DFT results

CrFe3Pd12 (No. 123); DFT (r2SCAN); ρλ product along the least favorable axis: 20.5 ×10⁻¹⁶ Ω m²; current spin polarisation P: 46 %
Ag2AlGa6 (No. 187); DFT (r2SCAN); ρλ product along the least favorable axis: 9.21 ×10⁻¹⁶ Ω m²
Mg9Pt2Sr (No. 141); DFT (r2SCAN); ρλ product along the least favorable axis: 22.2 ×10⁻¹⁶ Ω m²
Cu6LiRh (No. 187); DFT (r2SCAN); ρλ product along the least favorable axis: 12.9 ×10⁻¹⁶ Ω m²
Cu10MgY (No. 47); DFT (r2SCAN); ρλ product along the least favorable axis: 15.0 ×10⁻¹⁶ Ω m²
CrPd6Sc (No. 123); DFT (r2SCAN); ρλ product along the least favorable axis: 17.4 ×10⁻¹⁶ Ω m²
S2SrY (No. 123); DFT (r2SCAN); ρλ product along the least favorable axis: 20.4 ×10⁻¹⁶ Ω m²
Au6MgY (No. 12); DFT (r2SCAN); ρλ product along the least favorable axis: 15.1 ×10⁻¹⁶ Ω m²
C2Ta3 (No. 164); DFT (r2SCAN); ρλ product along the least favorable axis: 14.9 ×10⁻¹⁶ Ω m²
OsSc2Tl (No. 123); DFT (r2SCAN); ρλ product along the least favorable axis: 23.1 ×10⁻¹⁶ Ω m²
IrPt2Sc4 (No. 166); DFT (r2SCAN); ρλ product along the least favorable axis: 21.6 ×10⁻¹⁶ Ω m²
ordered Ta0.75Nb0.25Mn2 (No. 156); DFT (r2SCAN); ρλ product along the least favorable axis: 30.1 ×10⁻¹⁶ Ω m²
Ga3MgY2 (No. 69); DFT (r2SCAN); ρλ product along the least favorable axis: 26.5 ×10⁻¹⁶ Ω m²
GaSc5 (No. 8); DFT (r2SCAN); ρλ product along the least favorable axis: 319 ×10⁻¹⁶ Ω m²
Al3CrSc2 (No. 194); DFT (r2SCAN); ρλ product along the least favorable axis: 44.0 ×10⁻¹⁶ Ω m²; current spin polarisation P: -37 %
Bi5Pd2Sr5 (No. 12); r²SCAN+rVV10; ρλ product along the least favorable axis: 573 ×10⁻¹⁶ Ω m²
BaRuGe (P4/nmm); r²SCAN+rVV10; ρλ product along the least favorable axis: 79.2 ×10⁻¹⁶ Ω m²
AgGa2Pt9 (No. 123); DFT (r2SCAN); ρλ product along the least favorable axis: 13.0 ×10⁻¹⁶ Ω m²
Cu2Sc3Zn7 (No. 166); DFT (r2SCAN); ρλ product along the least favorable axis: 12.7 ×10⁻¹⁶ Ω m²
B4HfSc (No. 71); DFT (r2SCAN); ρλ product along the least favorable axis: 14.8 ×10⁻¹⁶ Ω m²
Ni2CuAl (Cmmm); DFT (r2SCAN); ρλ product along the least favorable axis: 15.3 ×10⁻¹⁶ Ω m²
Ca2AgAu3Ge4 (P-4m2); DFT (r2SCAN); ρλ product along the least favorable axis: 19.4 ×10⁻¹⁶ Ω m²
Ag5Pd6Pt (No. 71); DFT (r2SCAN); ρλ product along the least favorable axis: 15.9 ×10⁻¹⁶ Ω m²
HfZn2Ge2 (Cmcm); DFT (r2SCAN); ρλ product along the least favorable axis: 30.7 ×10⁻¹⁶ Ω m²